Formula & Space group & Method & Result \\
\hline
NbSi4W3 & No. 25 & PET-OMAD-S (machine-learned potential) & shear modulus (Hill average) 57.38 GPa; Young's modulus (Hill average) 156.8 GPa \\
TaTe4 & P4/mcc & GGA-PBEsol & shear modulus (Hill average) 19.88 GPa; Young's modulus (Hill average) 51.21 GPa; elastic constant C11 76.27 GPa; elastic constant C12 31.53 GPa; elastic constant C13 12.32 GPa; elastic constant C33 97.24 GPa \\